DFT results

| compound | space group | case | functional | theoretical VBM–CBM gap [eV] |
|---|---|---|---|---|
| AgAu2TlTiS4 | P-42m | - | HSE06 | 1.93 |
| Ba2CaS3 | Immm | on the lattice of Ba2SrS3 | HSE06 | 3.16 |